Simulation summary

Ti₃Mn₂Ga₃ intermetallic in P6̄2m, No. 189 by DFT-r2SCAN => Ti 3d partial density of states at the Fermi level per eV per Ti atom 0.57, Mn 3d partial density of states at the Fermi level per eV per Mn atom 0.26, Ga 4s partial density of states at the Fermi level per eV per Ga atom 0.019, Ga 4p partial density of states at the Fermi level per eV per Ga atom 0.21
zirconium antimonide ZrSb in P6₃/mmc, No. 194 by r2SCAN+rVV10 => Zr 4d partial density of states at the Fermi level per eV per Zr atom 0.71, Sb 5s partial density of states at the Fermi level per eV per Sb atom 0.003, Sb 5p partial density of states at the Fermi level per eV per Sb atom 0.042
thallium cobalt fluoride Tl₂CoF₆ in C2/m, No. 12 by r2SCAN+U => Tl 6s partial density of states at the Fermi level per eV per Tl atom 0.72, Tl 6p partial density of states at the Fermi level per eV per Tl atom 0.028, Co 3d partial density of states at the Fermi level per eV per Co atom 0.070, F 2p partial density of states at the Fermi level per eV per F atom 0.11
Y₆Si₂Te₃S in C2/m, No. 12 by r2SCAN+rVV10 => Y 4d partial density of states at the Fermi level per eV per Y atom 0.54, Si 3p partial density of states at the Fermi level per eV per Si atom 0.10, Te 5s partial density of states at the Fermi level per eV per Te atom 0.002, Te 5p partial density of states at the Fermi level per eV per Te atom 0.078, S 3p partial density of states at the Fermi level per eV per S atom 0.043
Sc₂Rh₅B₂P in P4/mbm, No. 127 by DFT-r2SCAN => Sc 3d partial density of states at the Fermi level per eV per Sc atom 0.24, Rh 4d partial density of states at the Fermi level per eV per Rh atom 0.25, B 2p partial density of states at the Fermi level per eV per B atom 0.11, P 3p partial density of states at the Fermi level per eV per P atom 0.20
RhPt₂Al₃ intermetallic in P4/mmm, No. 123 by DFT-r2SCAN => Rh 4d partial density of states at the Fermi level per eV per Rh atom 0.38, Pt 5d partial density of states at the Fermi level per eV per Pt atom 0.33, Al 3p partial density of states at the Fermi level per eV per Al atom 0.21
SrMg2SnGe in I4mm by DFT-r2SCAN => Sr 4d partial density of states at the Fermi level per eV per Sr atom 0.26, Sn 5s partial density of states at the Fermi level per eV per Sn atom 0.044, Sn 5p partial density of states at the Fermi level per eV per Sn atom 0.34, Ge 4s partial density of states at the Fermi level per eV per Ge atom 0.043, Ge 4p partial density of states at the Fermi level per eV per Ge atom 0.28
Mo4GaGeC2 in P-6m2 by DFT-r2SCAN => Mo 4d partial density of states at the Fermi level per eV per Mo atom 0.81, Ga 4s partial density of states at the Fermi level per eV per Ga atom 0.068, Ga 4p partial density of states at the Fermi level per eV per Ga atom 0.18, Ge 4s partial density of states at the Fermi level per eV per Ge atom 0.042, Ge 4p partial density of states at the Fermi level per eV per Ge atom 0.19, C 2p partial density of states at the Fermi level per eV per C atom 0.11